DFT results

Compound  Case  Method  Remark  Result
2H-aluminum nitride  defect pair of a Li-on-Al substitution and an O-on-N substitution (Li<sub>Al</sub>–O<sub>N</sub>), charge +1, spin 1, about Cs symmetry, nucleus: N with 3 Al at 1.86 Å and 1 Li at 1.98 Å, 3.28 Å from the atom with the most spin  PBEsol on HSE06 geometries  -  isotropic ¹⁴N hyperfine coupling a 4.23 MHz; axial ¹⁴N hyperfine coupling b (A∥ = a + 2b) 4.50 MHz; quadrupole coupling eQVzz/h of ¹⁴N 1.23 MHz; net spin on the atom (in its Voronoi cell) 0.219 electrons
Zn_Al near the a-Al<sub>2</sub>O<sub>3</sub>/a-InGaZnO<sub>4</sub> interface  layer: amorphous InGaZnO<sub>4</sub>, distance from interface 1: 0.0 Å, bonded atoms: 5 O  HSE06  one site in one model; involves a charge at which the stack's own anions bond to each other; this method missed its lab check  effective correlation energy U (charge 0) -0.75 eV
gas-phase formation of MoH<sub>4</sub> and HCl from MoH<sub>3</sub>Cl and H<sub>2</sub> by protonolysis  -  r²SCAN-D4//ωB97X-D3(BJ)  the same calculation in ωB97M-V missed its lab check on activation energies; the saddle lies below the separated products  activation enthalpy at 298 K (from separated reactants, triplet path) 140.4 kJ/mol
N,H-codoped polar orthorhombic HfO<sub>2</sub> (Pca2_1) with N on 3.12% and H on 3.12% of the anion sites  fully relaxed Hf<sub>32</sub>O<sub>60</sub>N<sub>2</sub>H<sub>2</sub> supercell, single-domain, x_1 along the long axis and x_3 along P, with P referenced to fluorite  HSE06  not checked against measurements  elastic constant C44 93 GPa; elastic constant C55 89 GPa; elastic constant C66 129 GPa